Formula, Space group, Case, Theory, Calculated widest gap in the density of states around EF [eV], Calculated HOMO-LUMO gap [eV]
Al6PAs3Sb2, P3m1, "neutral V_Al center (site 6 of 6), 48-atom host supercell", RS-DDH, 0.333, 0.000
AlLa3O6, Cmc2_1, "H_O center (site 3 of 4), on 1 of 24 sublattice sites", DFT (PBEsol), 3.566, 0.343
Pb4CaS5, I4/m, -, DD-RSH-CAM, 1.678, 1.678
ZnCdSeTe, I2_12_12_1, -, SCAN0, 2.519, 2.519
Zn6S5Te, C2, "neutral Zn vacancy (site 2 of 3), 36-atom cell", HSE06 hybrid DFT, 2.795, 0.000
ZnHgMgS3, P3m1, "neutral Zn_i center, 48-atom host supercell", HISS, 1.784, 1.784
Sb2Se2Te, R3m, -, rVV10, 0.276, 0.276
BiLaRb2Se4, P2/m, "neutral V_Rb center (site 2 of 2), 32-atom host supercell", HSE06 hybrid DFT, 2.212, 0.000